With PBEsol, we obtain for K2ThSnS4 (P2/m) an energy of formation of -1.41 eV/atom.
With vdW-DF3-opt2, we obtain for ordered MgS0.5Te0.5 (P3m1, #156) (-1% [0001] uniaxial strain) an energy relative to the unstrained cell of 0.442 meV/atom and a uniaxial stress, positive in tension of -0.501 GPa.